DFT results

Calculations on GeHfO₄ (space group Amm2) with r2SCAN meta-GGA yield an electron band mass of 0.66 m₀.
Calculations on pyrite-type GeN₂ (biaxially strained by +1% in the (001) plane, cell otherwise fixed) with DFT (PBEsol) yield an electron band mass of 0.50 m₀.
With DFT (PBEsol), we obtain for MgTiCl6 (space group P3) an electron band mass of 3.14 m₀.
With HSE12, we obtain for C₂₆H₁₂S₈ (space group P-1) (remark: doubtful) an electron band mass of 2.98 m₀.
With r2SCAN meta-GGA, we obtain for Ba2C3 (space group Pnnm) an electron band mass of 0.87 m₀.
Calculations on Al₂GaSc₃N₆ (space group Cm) (under uniaxial strain of +0.8% in the [001] direction) with SCAN yield an electron band mass of 0.80 m₀.
Calculations on Al2TeSe2 (space group P1) (on the lattice of Ga2TeSe2) with AM05 (remark: doubtful) yield an electron band mass of 0.40 m₀.
With DFT (PBEsol), we obtain for Cd4ZnS3Te2 (space group Cm) an electron band mass of 0.08 m₀.
With TM, we obtain for LuLiS₂ (space group R-3m) (-3% (0001) biaxial strain) an electron band mass of 0.39 m₀.
Calculations on ScGaO₃ (space group R3m) with rev-vdW-DF2 yield an electron band mass of 0.27 m₀.
With MS1, we obtain for CuKF₆ (space group R-3) (remark: doubtful) an electron band mass of 6.09 m₀.
With HSE06 hybrid DFT, we obtain for CrBaO₄ (space group I4₁/a) (external pressure of 2.5 GPa) an electron band mass of 3.29 m₀.